## K2WO2(P2O7) (C2/c, No. 15)
DFT-r2SCAN results
principal EFG component Vzz at the W site: 22.2 ×10²¹ V/m²
asymmetry parameter of the electric field gradient at W: 0.77

## HfMoN (P4/nmm, No. 129)
DFT-r2SCAN results
principal EFG component Vzz at the Hf site: 0.36 ×10²¹ V/m²
asymmetry parameter of the electric field gradient at Hf: 0.00
magnitude of the Hf quadrupole coupling constant: 29.2 MHz
frequency of the uppermost Hf NQR line: 6.26 MHz
principal EFG component Vzz at the Mo site: 3.01 ×10²¹ V/m²
asymmetry parameter of the electric field gradient at Mo: 0.00

## YRhSn2 (Cmcm, No. 63)
DFT-r2SCAN results
principal EFG component Vzz at the Y site: -4.06 ×10²¹ V/m²
asymmetry parameter of the electric field gradient at Y: 0.72
principal EFG component Vzz at the Rh site: 4.25 ×10²¹ V/m²
asymmetry parameter of the electric field gradient at Rh: 0.61
principal EFG component Vzz at the Sn site: 14.5 ×10²¹ V/m²
asymmetry parameter of the electric field gradient at Sn: 0.57

## Fr3Sn2Br9 (P-3m1, No. 164)
r²SCAN+rVV10 results
principal EFG component Vzz at the Sn site: -3.21 ×10²¹ V/m²
asymmetry parameter of the electric field gradient at Sn: 0.00

## SrLuCuSe2S (Cmcm, No. 63)
DFT-r2SCAN results
principal EFG component Vzz at the Sr site: 1.26 ×10²¹ V/m²
asymmetry parameter of the electric field gradient at Sr: 0.58
magnitude of the Sr quadrupole coupling constant: 9.27 MHz
frequency of the uppermost Sr NQR line: 1.50 MHz
principal EFG component Vzz at the Lu site: 1.48 ×10²¹ V/m²
asymmetry parameter of the electric field gradient at Lu: 0.72

## Y2NbNi9 (P4/mmm, No. 123)
DFT-r2SCAN results
principal EFG component Vzz at the Y site: -0.76 ×10²¹ V/m²
asymmetry parameter of the electric field gradient at Y: 0.00
principal EFG component Vzz at the Nb site: -0.88 ×10²¹ V/m²
asymmetry parameter of the electric field gradient at Nb: 0.00
magnitude of the Nb quadrupole coupling constant: 6.84 MHz
frequency of the uppermost Nb NQR line: 1.14 MHz

## NaCaRh4Ge4 (P4/mmm, No. 123)
DFT-r2SCAN results
principal EFG component Vzz at the Na site: -0.77 ×10²¹ V/m²
asymmetry parameter of the electric field gradient at Na: 0.00
magnitude of the Na quadrupole coupling constant: 1.94 MHz
frequency of the uppermost Na NQR line: 0.971 MHz
principal EFG component Vzz at the Ca site: -2.35 ×10²¹ V/m²
asymmetry parameter of the electric field gradient at Ca: 0.00

## ScNiRuP2 (I-4m2, No. 119)
DFT-r2SCAN results
principal EFG component Vzz at the P site: 3.40 ×10²¹ V/m²
asymmetry parameter of the electric field gradient at P: 0.53